transition-state theory on r²SCAN+rVV10 gives the reaction SiH3Cl → SiH3* + Cl* on a-HfO₂ with a surface OH coverage of 6.7 per nm² (surface cell area 1.19 nm², p = 10 Pa) (remark: this method missed its lab check on sticking probabilities; a lower path may exist; an adduct forms first, over the path's highest saddle; one patch of a glass that a learned potential made; other bonds change too; the product can fall back, so it assumes a further step that takes 1 s) a log10 of the site-normalized net reaction rate in s⁻¹ at 150 °C, with competing channels neglected of 3.8, a log10 of the site-normalized net reaction rate in s⁻¹ at 250 °C, with competing channels neglected of 1.2, a log10 of the site-normalized net reaction rate in s⁻¹ at 350 °C, with competing channels neglected of -1.0 and a log10 of the site-normalized net reaction rate in s⁻¹ at 450 °C, with competing channels neglected of -2.6. transition-state theory on HSE06-D3(BJ)//r²SCAN+rVV10 predicts that the reaction O-H* + HfCp(NMe2)3 → O-Hf(NMe2)3* + CpH (HfCp(NMe2)3 = (cyclopentadienyl)tris(dimethylamido)hafnium) on wurtzite-type CoO(0001) surface with a bridging OH coverage of 5.7 nm⁻² (model of the native oxide of Co) (surface cell area 1.40 nm², p = 10 Pa) (remark: r2SCAN+rVV10 missed its lab check on sticking probabilities; a higher saddle may lie on the way; a lower path may exist; includes a rearrangement of the surface; with estimated vibrations) has a log10 of the site-normalized net reaction rate in s⁻¹ at 150 °C, with competing channels neglected of 1.0, a log10 of the site-normalized net reaction rate in s⁻¹ at 250 °C, with competing channels neglected of -0.3, a log10 of the site-normalized net reaction rate in s⁻¹ at 350 °C, with competing channels neglected of -1.3 and a log10 of the site-normalized net reaction rate in s⁻¹ at 450 °C, with competing channels neglected of -1.9. transition-state theory on r²SCAN+rVV10 gives the reaction Ru(tmm)(CO)3 → Ru(tmm)(CO)2* + CO* (Ru(tmm)(CO)3 = tricarbonyl(trimethylenemethane)ruthenium) at a full inhibitor layer of 1,3-dimethylimidazol-2-ylidene (bound by IMe → C5H7N2* + ½ H2; 3.4 per nm²) on clean (111) surface of copper (surface cell area 1.48 nm², p = 10 Pa) (remark: not checked against measurements; an unconfirmed saddle; with estimated vibrations) a log10 of the site-normalized net reaction rate in s⁻¹ at 150 °C, with competing channels neglected of -16.6, a log10 of the site-normalized net reaction rate in s⁻¹ at 250 °C, with competing channels neglected of -13.6 and a log10 of the site-normalized net reaction rate in s⁻¹ at 350 °C, with competing channels neglected of -11.7. transition-state theory on optB88-vdW//r²SCAN+rVV10 gives the reaction ZrCp(NMe2)3 → C11H22N3Zr* + H* (by C-H scission, with the H going to the surface's N; ZrCp(NMe2)3 = (cyclopentadienyl)tris(dimethylamido)zirconium) on clean TiN(100) (surface cell area 1.16 nm², p = 10 Pa) (remark: r2SCAN+rVV10 missed its lab check on sticking probabilities; crowded by its periodic images; the product can fall back, so it assumes a further step that takes 1 s; with estimated vibrations) a log10 of the site-normalized net reaction rate in s⁻¹ at 150 °C, with competing channels neglected of -11.6, a log10 of the site-normalized net reaction rate in s⁻¹ at 250 °C, with competing channels neglected of -9.2, a log10 of the site-normalized net reaction rate in s⁻¹ at 350 °C, with competing channels neglected of -9.6 and a log10 of the site-normalized net reaction rate in s⁻¹ at 450 °C, with competing channels neglected of -10.8. transition-state theory on r²SCAN+rVV10 predicts that the reaction [C4H9O3P]H* + MoCl5 → [C4H9O3P]MoCl4* + HCl at a full inhibitor layer of butylphosphonic acid (bound by BuPO3H2 → PC4H10O3* + ½ H2; 5.2 per nm²) on bare cubic TaN(100), distorted (surface cell area 1.54 nm², p = 10 Pa) (remark: not checked against measurements; each molecule is taken to wait as the bound ion; its electronic state is in doubt; the adsorbed precursor is ionized, so this holds only at about one per cell; the ideal slab's distortion is peculiar to this cell; with estimated vibrations) has a log10 of the site-normalized net reaction rate in s⁻¹ at 250 °C, with competing channels neglected of -15.2, a log10 of the site-normalized net reaction rate in s⁻¹ at 400 °C, with competing channels neglected of -9.5 and a log10 of the site-normalized net reaction rate in s⁻¹ at 550 °C, with competing channels neglected of -6.3. transition-state theory on optB88-vdW//r²SCAN+rVV10 predicts that the reaction Ru(tmm)(CO)3 → Ru(tmm)(CO)2* + CO* (Ru(tmm)(CO)3 = tricarbonyl(trimethylenemethane)ruthenium) on W(110), with half a layer of O in threefold hollows (2×1) (1.13 nm² cell, gas at 10 Pa) (remark: r2SCAN+rVV10 missed its lab check on sticking probabilities; a bond of the adsorbed molecule is much longer than in the gas; a lower path may exist; a lower, reacted state exists; the product can fall back, so it assumes a further step that takes 1 s; the saddle may be that of another motion) has a log10 of the site-normalized net reaction rate in s⁻¹ at 150 °C, with competing channels neglected of -4.3, a log10 of the site-normalized net reaction rate in s⁻¹ at 250 °C, with competing channels neglected of -6.5, a log10 of the site-normalized net reaction rate in s⁻¹ at 350 °C, with competing channels neglected of -7.9 and a log10 of the site-normalized net reaction rate in s⁻¹ at 450 °C, with competing channels neglected of -8.9. transition-state theory on HSE06-D3(BJ)//r²SCAN+rVV10 gives the reaction O-H* + Ru(PhEt)(Et-chd) → O-Ru(PhEt)(Et-chd·H)* (Ru(PhEt)(Et-chd) = (1-ethyl-1,4-cyclohexadiene)(ethylbenzene)ruthenium) on OH-terminated α-cristobalite SiO₂(101) (single silanols, 4.9 OH/nm²) (surface cell area 1.63 nm², p = 10 Pa) (remark: r2SCAN+rVV10 missed its lab check on sticking probabilities; a lower path may exist; the product can fall back, so it assumes a further step that takes 1 s) a log10 of the site-normalized net reaction rate in s⁻¹ at 150 °C, with competing channels neglected of -11.8, a log10 of the site-normalized net reaction rate in s⁻¹ at 250 °C, with competing channels neglected of -12.6, a log10 of the site-normalized net reaction rate in s⁻¹ at 350 °C, with competing channels neglected of -13.1 and a log10 of the site-normalized net reaction rate in s⁻¹ at 450 °C, with competing channels neglected of -13.4. transition-state theory on rev-vdW-DF2//r²SCAN+rVV10 gives the reaction Hf(NEtMe)4 → Hf(NEtMe)3* + NEtMe* (Hf(NEtMe)4 = tetrakis(ethylmethylamido)hafnium) on (2×1)-O/Mo(110) with 1/2 ML of O at 3-fold sites (surface cell area 1.12 nm², p = 10 Pa) (remark: this method missed its lab check on sticking probabilities; a lower path may exist; crowded by its periodic images; the product can fall back, so it assumes a further step that takes 1 s) a log10 of the site-normalized net reaction rate in s⁻¹ at 150 °C, with competing channels neglected of -1.0, a log10 of the site-normalized net reaction rate in s⁻¹ at 250 °C, with competing channels neglected of -1.0, a log10 of the site-normalized net reaction rate in s⁻¹ at 350 °C, with competing channels neglected of -3.3 and a log10 of the site-normalized net reaction rate in s⁻¹ at 450 °C, with competing channels neglected of -5.7. transition-state theory on optB88-vdW//r²SCAN+rVV10 predicts that the reaction N-H* + Mn(iPr-amd)2 → N-Mn(iPr-amd)* + HiPr-amd (Mn(iPr-amd)2 = bis(N,N'-diisopropylacetamidinato)manganese) on a-Si₃N₄ surface bearing 4.3 NH₂ groups and 4.3 NH groups per nm² (surface cell area 2.33 nm², p = 10 Pa) (remark: r2SCAN+rVV10 missed its lab check on sticking probabilities; a higher saddle may lie on the way; its edge-sharing tetrahedra may be unusually reactive; one patch of a glass that a learned potential made; the adsorbed molecule has a nearly broken bond; the slab has a lower form) has a log10 of the site-normalized net reaction rate in s⁻¹ at 150 °C, with competing channels neglected of 3.1, a log10 of the site-normalized net reaction rate in s⁻¹ at 250 °C, with competing channels neglected of 2.9, a log10 of the site-normalized net reaction rate in s⁻¹ at 350 °C, with competing channels neglected of 2.8 and a log10 of the site-normalized net reaction rate in s⁻¹ at 450 °C, with competing channels neglected of 2.8. transition-state theory on optB88-vdW//r²SCAN+rVV10 gives the reaction Ru(tmm)(CO)3 → C7H5O3Ru* + H* (by C-H scission; Ru(tmm)(CO)3 = tricarbonyl(trimethylenemethane)ruthenium) at a full inhibitor layer of benzoic acid (bound by PhCOOH → C7H5O2* + ½ H2; 1.9 per nm²) on clean (0001) surface of ruthenium (surface cell area 1.57 nm², p = 10 Pa) (remark: not checked against measurements; assumes that the H is carried off; the inhibitors move aside, over an unknown barrier; with estimated vibrations) a log10 of the site-normalized net reaction rate in s⁻¹ at 150 °C, with competing channels neglected of -16.6, a log10 of the site-normalized net reaction rate in s⁻¹ at 250 °C, with competing channels neglected of -13.7 and a log10 of the site-normalized net reaction rate in s⁻¹ at 350 °C, with competing channels neglected of -11.7. transition-state theory on HSE06-D3(BJ)//r²SCAN+rVV10 predicts that the reaction Ru(dmbd)(CO)2* + H2 → RuH(CO)2(dmbd·H)* on hydroxylated monoclinic ZrO2(-111), with 4.5 bridging OH per nm², carrying the product of Ru(dmbd)(CO)3 → Ru(dmbd)(CO)2* + CO (1.33 nm² cell, gas at 10 Pa) (remark: not checked against measurements; an unconfirmed saddle; the product can fall back, so it assumes a further step that takes 1 s; with estimated vibrations) has a log10 of the site-normalized net reaction rate in s⁻¹ at 150 °C, with competing channels neglected of -14.3, a log10 of the site-normalized net reaction rate in s⁻¹ at 250 °C, with competing channels neglected of -13.5, a log10 of the site-normalized net reaction rate in s⁻¹ at 350 °C, with competing channels neglected of -13.0 and a log10 of the site-normalized net reaction rate in s⁻¹ at 450 °C, with competing channels neglected of -12.6. transition-state theory on optB88-vdW//r²SCAN+rVV10 gives the reaction Ge-H* + Ru(EtCp)2 → Ge-Ru(EtCp)* + EtCpH (Ru(EtCp)2 = bis(ethylcyclopentadienyl)ruthenium) at a full inhibitor layer of (dimethylamino)trimethylsilane (bound by SiMe3(NMe2) + H* → SiC3H9* + C2H7N; 3.3 per nm²) on Si₀.₅Ge₀.₅(100) whose mixed Si-Ge dimers bear OH on Si and H on Ge, on alternating sides of the row (surface cell area 1.22 nm², p = 10 Pa) (remark: not checked against measurements; a structure isn't fully relaxed; from a constrained structure, not a true saddle; one random arrangement of the alloy; the final products' energy is unknown; with estimated vibrations) a log10 of the site-normalized net reaction rate in s⁻¹ at 150 °C, with competing channels neglected of -70.9, a log10 of the site-normalized net reaction rate in s⁻¹ at 250 °C, with competing channels neglected of -57.5 and a log10 of the site-normalized net reaction rate in s⁻¹ at 350 °C, with competing channels neglected of -48.4.